Relaxed structures from a DFT study of Zn on Hf's site near the interface of amorphous HfO2 on amorphous In3GaZn2O8

They can include metastable forms and reference structures, such as a clean host or a free molecule. Learned potentials proposed many of the starting structures, and made any amorphous part.

A periodic cell (Ga10Hf39In30O160Zn21, charge -2), relaxed in r2SCAN:
260
Lattice="11 0 0 0 11 0 0 0 26.6804" pbc="T T T"
In 1.675 9.25 0.191
O 4.279 5.686 0.327
O 5.034 10.997 0.485
Ga 0.813 4.087 0.733
O 3.417 8.259 0.71
In 9.585 1.825 0.904
O 10.5 5.414 0.917
Zn 5.09 1.858 1.045
O 0.373 7.804 1.102
Zn 6.896 7.391 1.426
O 6.981 5.296 1.459
O 7.388 9.659 1.476
O 8.835 7.349 1.6
In 9.588 9.404 1.752
In 1.892 0.945 1.911
O 0.584 2.598 1.909
In 4.846 9.494 1.917
O 0.683 10.224 1.863
O 1.91 5.054 1.983
In 3.625 6.508 2.089
Zn 7.197 0.41 2.283
In 8.876 5.26 2.335
O 3.577 2.144 2.393
Ga 0.698 6.465 2.379
O 9.213 0.415 2.467
O 6.409 2.271 2.519
Zn 5.899 4.112 2.479
O 9.134 3.192 2.744
O 5.352 7.604 2.758
O 3.114 10.415 2.909
Zn 3.007 3.794 3.228
O 2.082 7.344 3.286
O 4.571 5.022 3.478
O 5.763 10.694 3.545
O 10.49 5.939 3.659
In 1.516 9.262 3.666
Zn 4.222 0.847 3.825
O 10.254 9.094 3.87
Zn 7.749 2.443 3.969
In 0.006 3.332 3.958
O 7.876 5.615 4.237
O 0.682 1.233 4.277
In 9.926 0.113 4.509
In 5.76 6.588 4.648
In 9.228 7.38 4.642
O 1.867 3.917 4.748
O 7.996 0.7 4.944
O 7.28 8.107 4.851
In 6.639 9.952 5.324
O 3.505 1.261 5.519
O 9.792 3.651 5.596
O 7.055 3.097 5.699
O 3.825 6.921 5.669
O 1.847 9.346 5.743
Ga 8.087 4.652 5.853
In 1.558 0.997 6.224
In 2.641 5.227 6.16
O 6.324 5.538 6.356
O 4.772 9.664 6.372
O 9.91 7.869 6.545
Ga 3.334 8.472 6.527
O 10.644 10.968 6.527
Zn 5.508 3.579 6.904
Ga 4.287 0.368 6.953
In 7.653 1.421 6.985
Zn 0.317 9.11 6.986
O 7.544 10.333 7.193
O 5.588 1.552 7.403
O 1.008 5.489 7.37
O 3.837 4.258 7.508
O 8.828 5.241 7.473
In 10.63 3.907 7.604
O 0.907 2.176 7.88
Ga 9.197 6.971 7.944
O 2.77 0.191 7.952
O 9.169 2.296 8.03
Zn 6.294 6.076 8.16
O 2.759 8.076 8.243
In 10.369 0.551 8.573
O 6.318 4.103 8.798
O 7.587 7.507 8.752
Zn 1.49 6.627 8.889
O 0.464 9.689 8.881
In 7.152 9.607 9.081
O 10.489 6.99 9.278
Zn 5.484 1.317 9.445
Zn 2.132 1.878 9.364
O 7.363 1.368 9.618
In 4.282 4.429 9.602
In 2.571 9.727 9.596
O 5.261 10.371 9.591
In 8.083 3.456 9.678
O 10.131 4.207 9.736
O 3.994 2.375 9.845
O 5.248 6.444 9.806
O 9.081 10.02 9.862
O 2.619 5.675 10.193
Ga 10.549 8.729 10.349
O 10.506 1.153 10.533
Ga 9.865 5.849 10.749
O 2.232 0.407 10.774
O 1.292 8.108 10.927
In 6.987 6.978 10.961
O 1.726 2.985 11.114
O 8.054 5.24 11.089
In 8.539 0.743 11.191
In 3.747 7.185 11.169
O 6.843 9.04 11.308
O 9.248 7.585 11.365
O 3.712 9.181 11.395
In 10.711 2.999 11.595
Ga 5.29 10.119 11.566
O 8.595 2.791 11.726
In 3.527 1.887 11.918
Zn 0.733 0.213 11.972
O 4.109 4.092 11.964
In 2.055 4.807 12.131
O 10.925 5.218 12.123
O 5.412 0.907 12.193
O 10.689 9.562 12.415
O 5.51 6.758 12.536
In 8.645 9.021 12.779
Zn 8.078 4.228 12.914
O 2.817 6.603 13.024
O 7.934 10.968 12.952
In 1.149 8.077 13.075
O 10.826 1.475 13.157
Ga 4.968 5.114 13.213
O 2.63 0.937 13.572
O 6.38 4.077 13.729
O 5.259 9.844 13.654
O 1.373 3.803 13.884
O 7.722 7.832 14.117
Zn 5.788 7.974 14.1
Hf 6.319 0.469 14.243
Zn 10.947 5.174 14.216
Zn 3.42 10.307 14.364
O 9.087 4.716 14.463
Zn 9.796 0.755 14.723
Hf 1.235 1.985 14.719
O 2.253 8.821 14.709
O 0.849 6.772 14.763
O 4.294 5.263 14.938
O 5.151 1.959 15.067
O 8.086 0.363 15.368
Hf 2.929 6.803 15.439
O 0.502 10.999 15.418
Zn 8.316 6.682 15.473
O 10.444 2.502 15.63
Hf 5.813 3.921 15.72
O 4.741 7.952 15.705
O 2.503 2.34 16.244
O 5.836 10.786 16.186
O 7.491 2.791 16.28
Hf 9.233 3.913 16.403
O 6.919 5.468 16.352
O 3.168 10.689 16.363
O 9.816 5.998 16.476
O 2.06 5.375 16.674
Hf 1.367 9.726 16.671
Hf 4.303 1.258 16.836
O 7.559 7.954 17.054
Hf 5.756 8.938 17.221
Hf 7.791 0.91 17.282
O 4.685 3.491 17.332
O 2.398 7.873 17.299
O 10.755 8.345 17.309
Hf 0.437 6.389 17.506
O 9.5 10.699 17.65
O 0.08 4.151 17.682
Hf 2.044 3.516 17.839
O 8.5 4.558 18.242
O 5.944 1.353 18.275
O 9.202 2.058 18.254
Hf 7.035 6.026 18.326
Hf 9.016 8.829 18.311
O 5.213 7.333 18.376
O 7.223 10.092 18.491
O 1.354 10.645 18.497
O 3.362 1.961 18.659
O 4.601 9.85 18.748
O 0.866 2.152 19.072
Hf 10.503 0.566 19.23
O 2.499 4.837 19.317
Hf 3.519 8.17 19.276
Hf 5.16 3.043 19.401
Hf 9.956 3.649 19.432
O 5.972 4.849 19.448
O 10.641 5.917 19.461
O 8.285 7.194 19.47
O 1.582 7.643 19.911
O 10.144 9.368 19.907
Hf 6.213 0.047 20.134
Hf 2.539 0.695 20.056
O 6.771 2.28 20.471
O 4.509 1.119 20.74
O 9.816 1.931 20.7
Hf 1.346 5.665 20.667
O 2.88 9.727 20.741
O 8.64 4.529 20.759
O 0.678 0.169 21.002
O 4.132 7.323 20.986
O 7.98 10.888 21.005
O 0.275 4.012 21.141
O 4.404 3.73 21.192
Hf 9.215 6.4 21.165
Hf 0.726 9.065 21.221
O 2.259 2.028 21.652
O 5.849 9.693 21.697
Hf 7.384 3.467 21.931
O 0.015 7 21.953
Hf 0.286 2.111 22.061
Hf 4.456 5.592 22.11
O 7.94 7.665 22.074
O 6.421 5.22 22.422
O 2.354 5.797 22.399
Hf 4.043 9.099 22.544
Hf 7.938 9.632 22.517
Hf 4.074 2.205 22.639
O 10.064 9.434 22.736
O 1.975 8.6 22.847
O 3.959 0.086 23.119
O 8.852 5.476 23.114
O 6.118 2.346 23.229
O 8.769 2.698 23.252
O 4.942 7.348 23.416
O 4.012 4.163 23.586
O 0.555 0.671 23.7
O 0.366 3.239 23.806
Hf 7.21 6.65 23.832
Hf 1.337 6.916 23.784
O 8.499 10.992 24.169
O 7.261 8.676 24.316
Hf 9.676 4.247 24.511
O 3.189 1.953 24.588
Hf 10.376 10.248 24.579
Hf 7.441 1.748 24.684
O 3.784 9.184 24.818
O 6.058 0.204 24.886
O 10.928 5.917 24.904
O 2.776 6.314 25.015
O 5.775 5.758 25.071
Hf 4.058 0.135 25.187
O 0.511 8.514 25.189
Hf 1.108 1.909 25.252
O 8.067 3.504 25.545
O 8.379 6.269 25.532
Hf 3.854 4.263 25.552
Hf 4.47 7.343 25.58
O 10.763 0.58 26.146
Hf 7.207 9.898 26.057
O 10.582 3.148 26.204
O 9.238 9.174 26.201
O 5.327 3.095 26.286
O 2.142 3.51 26.285
Zn 6.768 4.675 26.335
Hf 10.01 7.127 26.319
O 2.332 0.307 26.458
O 7.86 0.958 26.634
O 5.985 8.291 26.608

A periodic cell (Ga10Hf39In30O160Zn21), relaxed in HSE06:
260
Lattice="11 0 0 0 11 0 0 0 26.6804" pbc="T T T"
O 4.361 5.772 0.311
In 1.73 9.233 0.266
O 5.069 0.009 0.507
Ga 0.831 4.067 0.75
O 3.493 8.28 0.703
In 9.633 1.813 0.946
O 10.509 5.384 0.903
Zn 5.091 1.864 1.11
O 0.415 7.769 1.098
O 7.047 5.286 1.405
Zn 6.899 7.369 1.414
O 8.854 7.345 1.524
O 7.439 9.685 1.466
In 9.615 9.388 1.785
In 1.91 0.932 1.942
O 0.612 2.576 1.903
O 0.707 10.199 1.89
O 1.945 5.061 1.955
In 4.864 9.514 1.954
In 3.669 6.518 2.091
In 8.907 5.27 2.349
Zn 7.233 0.391 2.376
O 3.576 2.138 2.441
Zn 5.954 4.122 2.444
Ga 0.741 6.457 2.397
O 9.253 0.405 2.476
O 6.471 2.275 2.503
O 5.386 7.618 2.748
O 9.191 3.208 2.753
O 3.119 10.398 2.916
O 2.127 7.364 3.244
Zn 3.037 3.813 3.269
O 4.615 5.034 3.428
O 10.488 5.995 3.644
O 5.76 10.687 3.566
In 1.528 9.248 3.696
Zn 4.2 0.828 3.87
O 10.246 9.09 3.872
Zn 7.793 2.462 3.969
In 0.017 3.319 4.005
O 7.887 5.626 4.227
O 0.676 1.252 4.306
In 9.94 0.105 4.529
O 1.853 3.996 4.746
In 5.748 6.579 4.668
In 9.224 7.387 4.683
O 8.001 0.676 4.916
O 7.265 8.095 4.865
In 6.617 9.927 5.348
O 3.471 1.286 5.536
O 9.781 3.638 5.614
O 7.046 3.105 5.666
O 3.806 6.9 5.671
O 1.831 9.301 5.741
Ga 8.076 4.658 5.845
In 2.589 5.243 6.239
In 1.527 1.059 6.27
O 4.732 9.689 6.349
O 6.314 5.524 6.36
Ga 3.329 8.46 6.525
O 10.636 10.997 6.53
O 9.894 7.911 6.556
In 7.624 1.439 6.921
Zn 5.509 3.602 6.913
Ga 4.264 0.388 6.96
Zn 0.314 9.143 7.002
O 7.447 10.376 7.206
O 5.576 1.575 7.408
O 8.832 5.301 7.415
O 3.836 4.277 7.521
O 0.998 5.468 7.489
In 10.547 3.928 7.66
O 2.73 0.241 7.931
O 0.842 2.216 7.91
Ga 9.157 7.018 7.946
O 9.06 2.286 8.065
Zn 6.338 6.059 8.189
O 2.763 8.09 8.24
In 10.269 0.56 8.571
O 7.543 7.534 8.735
O 6.332 4.098 8.835
O 0.452 9.746 8.885
Zn 1.456 6.674 8.997
In 7.055 9.626 9.088
O 10.415 7.007 9.296
Zn 5.467 1.346 9.428
Zn 2.128 1.924 9.355
In 4.294 4.471 9.584
In 2.577 9.747 9.554
O 5.1 10.414 9.55
O 9.022 10.055 9.746
O 7.312 1.332 9.836
In 8.001 3.369 9.827
O 9.981 4.22 9.767
O 5.244 6.437 9.845
O 3.994 2.445 9.875
O 2.639 5.64 10.277
Ga 10.478 8.786 10.285
O 10.415 1.207 10.511
O 2.309 0.439 10.73
Ga 9.783 5.886 10.784
O 1.326 8.029 10.767
In 6.97 7.036 11.021
O 1.674 2.962 11.172
O 7.99 5.256 11.224
In 3.718 7.183 11.174
O 6.683 9.07 11.183
In 8.552 0.583 11.307
O 9.143 7.64 11.318
O 3.618 9.17 11.468
Ga 5.198 10.133 11.508
In 10.635 3.033 11.569
Zn 0.745 0.328 11.807
In 3.551 1.911 11.903
O 8.555 2.732 11.896
O 4.061 4.055 12.111
O 10.876 5.187 12.11
O 10.742 9.669 12.078
O 5.438 0.889 12.231
In 2.015 4.776 12.166
O 5.37 6.739 12.553
In 1.158 8.212 12.864
Zn 8.131 4.268 13.021
O 10.856 1.47 13.117
In 9.075 8.715 13.123
O 8.107 10.697 13.1
O 2.62 6.62 13.166
Ga 4.978 5.082 13.284
O 2.655 0.992 13.56
O 5.197 9.862 13.664
O 6.439 4.192 13.901
O 1.276 3.904 13.957
O 10.58 7.507 13.981
Zn 5.779 8.039 14.002
O 7.626 7.705 14.103
Hf 6.341 0.446 14.189
Zn 10.983 5.571 14.217
Zn 3.351 10.31 14.284
Zn 9.763 0.636 14.592
Hf 1.21 2.045 14.604
O 9.153 4.849 14.663
O 2.182 8.746 14.682
O 4.237 5.265 15
O 5.234 1.971 15.141
Hf 3.024 6.934 15.33
O 8.034 0.632 15.389
O 0.435 10.888 15.358
Zn 8.159 6.527 15.463
O 10.425 2.353 15.568
O 4.78 7.971 15.69
Hf 5.772 3.949 15.84
O 1.301 6.026 15.894
O 5.846 10.776 16.148
O 2.442 2.301 16.222
O 3.127 10.68 16.255
Hf 9.395 3.76 16.381
O 7.502 2.966 16.492
O 6.727 5.585 16.479
Hf 1.348 9.736 16.617
Hf 4.291 1.198 16.819
O 7.56 8.032 17.033
O 9.538 5.93 17.116
Hf 5.739 9 17.142
Hf 7.772 1.003 17.317
O 4.502 3.48 17.368
O 2.507 7.83 17.352
O 10.799 8.327 17.359
O 0.201 4.094 17.562
O 9.437 10.758 17.668
Hf 0.732 6.507 17.761
Hf 2.118 3.339 17.869
O 8.844 5.034 18.025
O 9.273 2.205 18.217
O 5.917 1.332 18.266
Hf 9.013 8.842 18.279
Hf 6.923 6.229 18.363
O 1.282 10.711 18.445
O 5.286 7.457 18.473
O 4.464 9.944 18.527
O 7.197 10.093 18.513
O 3.37 1.865 18.667
O 2.205 5.193 18.765
O 0.94 2.185 19.126
Hf 10.511 0.583 19.2
O 6.088 4.77 19.264
Hf 5.235 3 19.437
Hf 10.231 3.687 19.449
Hf 3.558 8.197 19.376
O 8.351 7.25 19.486
O 10.732 5.838 19.558
O 1.461 7.709 19.735
O 10.024 9.52 19.948
Hf 5.907 10.719 20.031
Hf 2.502 0.685 20.081
O 6.822 2.412 20.487
O 8.699 4.484 20.551
O 4.515 1.061 20.718
O 9.87 1.965 20.68
Hf 1.56 5.786 20.685
O 3.62 6.621 20.681
O 2.694 9.709 20.719
O 5.072 9.073 20.907
O 0.638 0.193 20.991
O 4.293 3.719 21.123
O 0.52 3.984 21.082
Hf 9.302 6.315 21.097
Hf 0.674 9.086 21.186
O 7.322 10.637 21.398
O 2.308 1.92 21.723
Hf 7.543 3.481 21.941
O 0.102 6.973 21.884
Hf 0.324 2.115 22.103
O 8.073 7.587 22.093
Hf 4.413 5.505 22.233
O 6.432 5.198 22.342
Hf 4.167 2.156 22.642
O 2.283 5.636 22.566
Hf 3.908 9.14 22.586
Hf 8.211 9.505 22.66
O 1.964 8.564 22.803
O 10.233 9.403 22.781
O 8.87 5.285 22.982
O 4.198 0.041 23.106
O 6.223 2.367 23.207
O 8.932 2.59 23.237
O 4.816 7.373 23.26
O 4.069 4.053 23.63
O 0.614 0.665 23.721
O 0.444 3.237 23.824
Hf 7.287 6.561 23.773
Hf 1.364 6.881 23.833
O 8.629 10.894 24.23
O 7.291 8.62 24.258
Hf 9.73 4.213 24.534
Hf 7.555 1.689 24.626
O 3.226 1.835 24.556
Hf 10.52 10.241 24.689
O 3.771 9.201 24.831
O 6.147 0.194 24.911
O 10.954 5.902 24.892
O 5.783 5.803 24.983
O 2.827 6.32 25.049
O 0.601 8.504 25.233
Hf 4.14 0.12 25.252
Hf 1.182 1.896 25.265
O 8.032 3.503 25.424
O 8.467 6.198 25.409
Hf 3.852 4.336 25.599
Hf 4.52 7.396 25.579
Hf 7.304 9.907 26.077
O 10.859 0.561 26.186
O 10.59 3.115 26.199
O 9.305 9.143 26.202
O 2.163 3.515 26.271
Zn 6.757 4.653 26.291
O 5.261 3.185 26.407
Hf 10.037 7.103 26.352
O 2.393 0.29 26.498
O 7.974 0.966 26.582
O 6.064 8.304 26.557

A periodic cell (Ga10Hf39In30O160Zn21, charge -2), relaxed in HSE06:
260
Lattice="11 0 0 0 11 0 0 0 26.6804" pbc="T T T"
In 1.649 9.261 0.225
O 4.298 5.761 0.312
O 4.954 0.077 0.555
O 3.408 8.296 0.691
Ga 0.791 4.088 0.76
In 9.593 1.822 0.928
O 10.484 5.416 0.926
Zn 5.021 1.931 1.119
O 0.363 7.806 1.103
O 6.993 5.331 1.44
Zn 6.873 7.421 1.439
O 7.405 9.682 1.449
O 8.824 7.372 1.561
In 9.569 9.418 1.766
In 1.867 0.954 1.946
O 0.567 2.597 1.916
In 4.802 9.525 1.927
O 0.657 10.232 1.879
O 1.902 5.075 1.98
In 3.62 6.538 2.078
Zn 7.172 0.432 2.256
In 8.867 5.292 2.347
Ga 0.69 6.478 2.387
O 9.198 0.433 2.476
O 3.521 2.171 2.454
O 6.414 2.312 2.513
Zn 5.918 4.16 2.473
O 9.144 3.23 2.76
O 5.325 7.644 2.759
O 3.071 10.421 2.923
O 2.079 7.378 3.244
Zn 2.992 3.842 3.285
O 4.568 5.062 3.447
O 5.735 10.717 3.526
O 10.456 6.008 3.654
In 1.481 9.264 3.679
Zn 4.175 0.842 3.858
O 10.212 9.12 3.866
Zn 7.748 2.455 3.966
In 10.982 3.348 3.997
O 7.855 5.648 4.232
O 0.643 1.277 4.303
In 9.907 0.132 4.521
In 5.716 6.607 4.67
In 9.191 7.414 4.666
O 1.82 4.003 4.773
O 7.233 8.125 4.847
O 7.976 0.701 4.936
In 6.589 9.966 5.309
O 3.452 1.31 5.527
O 9.771 3.676 5.619
O 7.035 3.12 5.677
O 3.781 6.925 5.669
O 1.799 9.318 5.726
Ga 8.059 4.676 5.843
In 2.579 5.266 6.245
In 1.508 1.09 6.262
O 4.702 9.718 6.312
O 6.29 5.548 6.358
O 10.615 0.026 6.526
O 9.873 7.936 6.538
Ga 3.302 8.491 6.511
Zn 5.494 3.618 6.915
Ga 4.242 0.407 6.955
In 7.602 1.445 6.95
Zn 0.29 9.169 6.995
O 7.405 10.379 7.187
O 5.549 1.593 7.402
O 8.81 5.325 7.414
O 3.825 4.299 7.527
O 0.992 5.51 7.489
In 10.551 3.961 7.652
O 2.705 0.258 7.918
O 0.844 2.245 7.909
Ga 9.144 7.045 7.935
O 9.069 2.305 8.046
Zn 6.341 6.069 8.192
O 2.761 8.12 8.229
In 10.283 0.586 8.578
O 7.534 7.56 8.719
O 6.327 4.101 8.818
O 0.453 9.769 8.872
Zn 1.462 6.715 9.008
In 7.035 9.655 9.078
O 10.407 7.035 9.275
Zn 5.445 1.353 9.438
Zn 2.109 1.948 9.38
O 5.051 10.427 9.528
In 4.292 4.483 9.598
In 2.58 9.771 9.557
O 10.003 4.235 9.74
O 9.024 10.073 9.726
O 7.309 1.319 9.752
In 8.017 3.386 9.781
O 3.984 2.46 9.878
O 5.266 6.432 9.853
O 2.65 5.684 10.269
Ga 10.488 8.816 10.29
O 10.435 1.222 10.522
O 2.304 0.458 10.744
Ga 9.802 5.912 10.759
O 1.3 8.056 10.753
In 7.005 7.063 11.021
O 6.637 9.075 11.125
O 1.678 2.989 11.173
O 8.013 5.277 11.162
In 3.776 7.187 11.196
In 8.54 0.614 11.27
O 9.157 7.676 11.316
O 3.6 9.172 11.462
Ga 5.175 10.146 11.512
In 10.64 3.059 11.586
O 8.548 2.739 11.805
Zn 0.762 0.381 11.873
In 3.556 1.935 11.927
O 4.061 4.1 12.074
O 10.896 5.213 12.069
O 10.776 9.708 12.091
O 5.42 0.887 12.204
In 2.017 4.82 12.16
O 5.442 6.761 12.562
In 1.224 8.246 12.865
Zn 8.14 4.266 12.958
O 8.02 10.682 12.992
O 2.696 6.657 13.14
In 9.127 8.779 13.121
O 10.851 1.529 13.164
Ga 5.013 5.093 13.256
O 2.641 1.038 13.586
O 5.186 9.859 13.669
O 6.426 4.079 13.763
O 1.285 3.958 13.939
O 10.639 7.525 13.948
O 7.692 7.769 14.106
Zn 5.84 8.051 14.052
Hf 6.387 0.381 14.208
Zn 10.965 5.582 14.249
Zn 3.365 10.382 14.364
O 9.152 4.786 14.507
Zn 9.854 0.752 14.741
Hf 1.214 2.129 14.673
O 2.235 8.774 14.7
O 4.367 5.298 14.99
O 5.254 1.92 15.072
Hf 3.139 6.964 15.341
O 8.13 0.393 15.369
Zn 8.403 6.663 15.448
O 0.558 10.995 15.416
O 10.447 2.474 15.655
Hf 5.904 3.89 15.744
O 4.885 7.994 15.737
O 1.54 5.938 15.9
O 2.5 2.388 16.248
O 5.9 10.762 16.202
O 7.564 2.794 16.345
Hf 9.304 3.962 16.402
O 6.998 5.436 16.382
O 3.2 10.71 16.355
O 9.872 6.04 16.578
Hf 1.396 9.748 16.668
Hf 4.393 1.246 16.82
O 7.643 7.94 17.072
Hf 7.858 0.903 17.292
O 4.757 3.398 17.334
O 2.6 7.89 17.336
Hf 5.864 8.943 17.276
O 10.895 8.326 17.354
O 0.123 4.078 17.626
Hf 0.557 6.368 17.592
O 9.573 10.657 17.635
Hf 1.99 3.28 17.936
O 5.997 1.297 18.301
O 8.589 4.521 18.273
Hf 7.127 5.997 18.329
Hf 9.106 8.784 18.281
O 9.243 1.974 18.357
O 5.33 7.327 18.426
O 7.308 10.067 18.508
O 1.405 10.622 18.519
O 3.406 1.895 18.691
O 2.198 5.133 18.747
O 4.663 9.803 18.794
O 0.898 2.074 19.116
Hf 3.529 8.075 19.194
Hf 10.511 0.491 19.287
Hf 5.246 3.003 19.415
O 6.066 4.78 19.403
Hf 10.041 3.621 19.451
O 10.681 5.839 19.549
O 8.381 7.17 19.477
O 1.485 7.714 19.799
O 10.137 9.41 19.929
Hf 2.617 0.578 20.073
Hf 6.213 10.961 20.134
O 6.801 2.281 20.523
Hf 1.524 5.761 20.613
O 3.686 6.622 20.614
O 4.566 1.05 20.763
O 9.91 1.91 20.761
O 8.742 4.457 20.794
O 2.97 9.603 20.775
O 0.763 0.11 21.018
O 0.531 3.97 21.035
O 4.329 3.706 21.137
Hf 9.299 6.34 21.142
O 7.946 10.862 21.067
Hf 0.73 9.034 21.227
O 2.344 1.922 21.65
O 5.818 9.58 21.671
O 0.097 6.976 21.918
Hf 7.435 3.46 21.967
Hf 0.399 2.136 22.058
O 8.01 7.618 22.075
Hf 4.4 5.532 22.177
O 6.414 5.197 22.403
O 2.281 5.662 22.503
Hf 7.96 9.575 22.531
Hf 4.02 9.219 22.634
Hf 4.118 2.194 22.654
O 10.076 9.397 22.75
O 1.984 8.581 22.855
O 8.873 5.418 23.093
O 4.032 0.134 23.185
O 6.147 2.341 23.25
O 8.78 2.674 23.308
O 4.793 7.361 23.259
O 4.033 4.097 23.613
O 0.581 0.666 23.71
O 0.36 3.235 23.809
Hf 7.26 6.605 23.788
Hf 1.343 6.885 23.79
O 8.49 10.924 24.192
O 7.203 8.627 24.294
O 3.172 1.939 24.614
Hf 9.667 4.24 24.553
Hf 10.403 10.241 24.581
Hf 7.472 1.729 24.696
O 3.802 9.236 24.831
O 10.936 5.917 24.915
O 6.064 0.216 24.957
O 5.764 5.836 25.016
O 2.797 6.317 25.032
O 0.529 8.526 25.209
Hf 4.061 0.182 25.282
Hf 1.096 1.907 25.263
O 8.018 3.514 25.543
O 8.409 6.236 25.487
Hf 3.794 4.321 25.576
Hf 4.478 7.391 25.565
Hf 7.25 9.883 26.038
O 10.749 0.579 26.138
O 10.559 3.141 26.217
O 9.25 9.157 26.18
O 2.105 3.533 26.286
Zn 6.72 4.706 26.317
Hf 10.009 7.13 26.331
O 5.241 3.192 26.377
O 2.3 0.317 26.494
O 7.894 0.961 26.633
O 5.97 8.339 26.612
